According to one-shot HSE06 on r²SCAN+rVV10 orbitals and geometries, a free-standing (101) film of 8 cation layers cut from polar orthorhombic (Pca21) Hf0.5Zr0.5O2 (polar axis c, Hf and Zr in alternate planes, 1×2 cell, with 1 × (O²⁻ added on the positive face and O²⁻ taken off on the negative face) per 74 Å² cell) (remark: not checked against measurements; the k-mesh can miss a band edge) has an E_vac − E_CBM(bulk) at the positive polar face of 2.11 eV and a bulk-referenced electron affinity (negative polarization face) of 1.42 eV. At the GGA-PBEsol level, Ta/N co-substituted tetragonal ZrO2 of space group P42/nmc, with Ta on 6.25% of cation sites and N on 3.12% of anion sites (fully relaxed Zr30Ta2O62N2 supercell, one special quasi-random structure) (remark: the same calculation in r2SCAN+rVV10 missed its lab check) shows an energy relative to the polar o-phase (Pca2_1) of 30.2 meV per formula unit. According to r²SCAN on HSE06 geometries, In incorporated on the Hf sublattice adjacent to Si incorporated on the Hf sublattice in monoclinic HfO2 (charge 0, spin 1/2, about C1 symmetry, nucleus: Si with 5 O at 1.67 to 1.84 Å, part of the defect, 1.73 Å from the atom with the most spin) (remark: a lower, rearranged state exists; the isotropic part lacks core polarization) has a ²⁹Si isotropic hyperfine coupling constant of 20.9 MHz and an anisotropic ²⁹Si hyperfine constant b (A∥ = a + 2b) of -0.35 MHz. At the r²SCAN level, one additional O atom incorporated in an amorphous Hf41Si11N48 matrix (average over simulation cells, zero-point energy not included) (remark: not checked against measurements; a most stable site has a host atom moved to another place, and a lower one may have been missed; a learned potential made the glass) shows a solution energy per atom at the most stable site relative to triplet O2 gas of -5.47 eV. At the r²SCAN-D4//ωB97X-D3(BJ) level, the reactant complex of the gas-phase ligand exchange Ti(N(CH3)2)3Cp + Al(CH3)3 → Ti(N(CH3)2)2(CH3)Cp + Al(N(CH3)2)(CH3)2 (singlet) (remark: not checked against measurements) shows an enthalpy relative to the separated reactants at 298 K of -82.3 kJ/mol. According to DD-RSH-CAM, Ba on Mo's site in 2H-MoSe2 (P63/mmc) (remark: a charge may not be stable; a further charge may be stable) has an upper limit of the stable charge-state range of 1 e and a lowest stable net charge of -2 e. According to PBEsol ΔSCF on r²SCAN+rVV10 geometries, an F atom (bonded to C; one of 2 alike) of intact adsorbed CHF3 on clean monoclinic ZrO2(-111) surface (at a coverage of 0.75/nm²) (remark: not checked against measurements) has an EB(F 1s) − EB(F 1s, F bonded to C in CHF3 gas) of -0.53 eV. According to PBEsol on rescaled r²SCAN geometries (VASP), Se substituting for Au at the (111) coherent twin boundary in Au (Fm-3m, cubic) (remark: not checked against measurements; a lower structure may be missing) has a segregation energy at the site closest to the fault plane (negative = bound) of -0.052 eV and a ΔE_seg (most favorable site near the fault, negative = segregation favored) of -0.051 eV. At the LAK on r²SCAN geometries level, the nearest metal to an H on metal at an O vacancy holding one H (charge +1) in amorphous InGaZnO_x (In/Ga/Zn molar ratio 2/1/2) (remark: such values missed their lab check; a learned potential made the glass; some sites include a lasting rearrangement of the glass) shows a largest magnitude of the ⁷¹Ga quadrupole coupling constant C_Q over 9 sites where the metal is Ga of 26.0 MHz and a 1σ site-to-site scatter of the unsigned ⁷¹Ga quadrupole coupling C_Q (e²qQ/h) for 9 sites where the atom in question is Ga of 6.9 MHz. According to r²SCAN, an O atom (neighbours Ga at 1.87 Å (which has 4 O), Ga at 1.88 Å (4 O), In at 2.16 Å (5 O); 2.72 Å from the defect) at an O vacancy (charge +2; the missing O was bonded to 2 In and 1 Ga; nearest metals In at 2.2 Å, Ga at 2.8 Å, In at 3.0 Å, Zn at 3.2 Å and Ga at 3.3 Å) in amorphous InGaZnO_x (In/Ga/Zn molar ratio 1/3/2) (remark: not checked against measurements; a learned potential made the glass; without the cell's charged background, about 0.2 eV higher per unit of positive charge; with the core hole its sign may differ) has an initial-state O 1s core-level binding energy shift relative to the O average in the defect-free film of 0.78 eV and an initial-state O 1s core-level shift (CLS) from the same atom's binding energy in the pristine structure of 0.78 eV. According to r²SCAN+rVV10 on r²SCAN geometries, an Ir atom dissolved interstitially in amorphous La2O3 (charge state -1, EF at midgap, averaged over the lowest-energy site of each cell) (remark: not checked against measurements; a learned potential made the glass; charge or spin leaves the guest in some cells; an electronic state is unsure; the glass settled further in some cells) has a heat of solution relative to bulk Ir of 2.76 eV and a solution energy with a gas-phase Ir atom as reference of -4.82 eV. At the BEEF-vdW on rev-vdW-DF2 geometries level, an ordered monolayer of the phosphonic acid C12H27O3P (R-PO(OH)2 → RPO3H* + ½ H2, R = dodecyl) on pristine Ag(111) (remark: not checked against measurements; a small difference, which magnifies errors) shows an incremental reaction energy per added molecule (3.47 → 3.97 nm⁻², negative if exothermic) of -1.8 eV and an incremental reaction energy per added molecule (3.97 → 4.63 nm⁻², negative if exothermic) of 0.0 eV. According to r²SCAN+rVV10, the band of the scissor of PH2 bonded to Si (one mode per cell) at the reacting site after the step PH3(g) → PH2* + H* (at two bonded surface atoms (bare Si and bare Si)) on Si(110) slab with H atoms on the remaining surface sites (simulation cell of 1.3 nm²) (remark: not checked against measurements; the product may have lower forms) has a surface-normal component of the infrared intensity per cell of 0.7 km/mol. According to binary-encounter-Bethe (BEB) theory on G0W0 levels//ωB97X-D3(BJ), gaseous ZrPh(OMe)3 (name: trimethoxo(phenyl)zirconium) (remark: not checked against measurements) has a rate coefficient for ionization by electron impact (Maxwell–Boltzmann distribution, k_BT_e = 2 eV) of 1.2e-15 m³/s, a rate coefficient for ionization by electron impact (Maxwell–Boltzmann distribution, k_BT_e = 3 eV) of 8.7e-15 m³/s, a rate coefficient for ionization by electron impact (Maxwell–Boltzmann distribution, k_BT_e = 5 eV) of 5.1e-14 m³/s and a rate coefficient for ionization by electron impact (Maxwell–Boltzmann distribution, k_BT_e = 10 eV) of 2.5e-13 m³/s. At the PBE0-D3(BJ)/SMD//B3LYP-D4 level, the aqueous cleavage of the Ge-Si bond of GeH2(SiH3)-SiH3 (a cluster model of SiGe) by water (2 further explicit waters, in pure water, direct path with no adduct) (remark: this method missed its lab check; ωB97M-V's barriers for Ge and SiGe are far above those from measured etch rates) shows a Δ‡G at 25 °C (greatest increase from the reactants or any preceding local minimum) of 201.6 kJ/mol and a per-bond log10 TST rate (rate in s⁻¹) in water alone at T = 25 °C of -22.5. At the r²SCAN+rVV10 level, the etch step (*Si)GeCl3 → *SiCl + GeCl2(g) (GeCl2 leaving; once the site has reacted with 2 HCl) on Si0.5Ge0.5(100)-(2×1), with one Cl on each dimer atom (at the Ge that starts bonded to Cl at 2.15, Cl at 2.15, Cl at 2.15 and Si at 2.43 Å, whose 2.15 Å bond breaks, whose 2.43 Å bond breaks, 1.22 nm² cell) (remark: includes the strain of a crowded layer; one random arrangement of the alloy; so low a frequency is only rough) shows a lower bound for the imaginary wavenumber at the transition state of 41 cm-1.